W$_{2}$Nb (I4/mmm) | revTPSS | density of electronic states g(E) within roughly 0.2 eV on either side of the Fermi level: 0.388 states/eV per atom | mean Fermi velocity ⟨v$_{F}$⟩: 8.116 10⁵ m/s
LiInO (P4/mmm), (110) biaxial strain, ε$_{∥}$ = +1.6%, ε$_{⊥}$ = 0 | PBE+D3(BJ) | density of electronic states g(E) within roughly 0.2 eV on either side of the Fermi level: 0.144 states/eV per atom
AgNi (P-6m2) | TPSS (remark: doubtful) | density of electronic states g(E) within roughly 0.2 eV on either side of the Fermi level: 0.941 states/eV per atom | degree of spin polarisation around E$_{F}$: -50.55 %
ScZnTlC2 (P-4m2) | PBEsol (remark: doubtful) | density of electronic states g(E) within roughly 0.2 eV on either side of the Fermi level: 0.174 states/eV per atom
NbRuO$_{4}$ (Cmmm), +2.4% (100) biaxial strain | PBEsol | density of electronic states g(E) within roughly 0.2 eV on either side of the Fermi level: 0.645 states/eV per atom | maximum spin magnetic moment on a single atom: 0.000 μ_B | E$_{strain}$: 20.69 meV/atom | mean in-plane normal stress in the tension-positive convention: 12.35 GPa
Na3Sb (Pmm2), on the lattice of Ag3Sb | AM05 | density of electronic states g(E) within roughly 0.2 eV on either side of the Fermi level: 0.273 states/eV per atom | mean Fermi velocity ⟨v$_{F}$⟩: 7.467 10⁵ m/s
SrLuAl4Ge4 (P2/m) | r2SCAN | density of electronic states g(E) within roughly 0.2 eV on either side of the Fermi level: 0.195 states/eV per atom
Pd3Cu (Pmmm) | PBEsol | density of electronic states g(E) within roughly 0.2 eV on either side of the Fermi level: 1.369 states/eV per atom | mean Fermi velocity ⟨v$_{F}$⟩: 2.402 10⁵ m/s | G$_{Hill}$: 55.62 GPa | VRH Young's modulus: 152.5 GPa | VRH Poisson's ratio: 0.371 | polycrystalline longitudinal sound velocity: 4.860 km s⁻¹
Sn$_{2}$Zn$_{2}$Au (Ccc2), -0.75% uniaxial deformation along [010] | PBE | density of electronic states g(E) within roughly 0.2 eV on either side of the Fermi level: 0.406 states/eV per atom | stress along the uniaxial loading direction (positive for tension): -0.331 GPa
TaZr3Si3Ge (Pm) | vdW-DF-cx (remark: doubtful: the cells may differ in a second way, such as a distortion that only some of them made, so their differences needn't come from the stated change) | density of electronic states g(E) within roughly 0.2 eV on either side of the Fermi level: 0.400 states/eV per atom
δ2-molybdenum mononitride | r2SCAN | density of electronic states g(E) within roughly 0.2 eV on either side of the Fermi level: 0.462 states/eV per atom | mean Fermi velocity ⟨v$_{F}$⟩: 7.178 10⁵ m/s
alpha-cobalt (P6$_{3}$/mmc) | PBEsol | density of electronic states g(E) within roughly 0.2 eV on either side of the Fermi level: 0.839 states/eV per atom | mean Fermi velocity ⟨v$_{F}$⟩: 3.784 10⁵ m/s | degree of spin polarisation around E$_{F}$: -61.18 % | G$_{Hill}$: 121.0 GPa | VRH Young's modulus: 311.4 GPa | c$_{11}$: 412.9 GPa; vs experiment: shear modulus 78.5 GPa (298 K), Young's modulus 210 GPa (298 K), C11 307 GPa (hexagonal, single crystal, 298 K, adiabatic)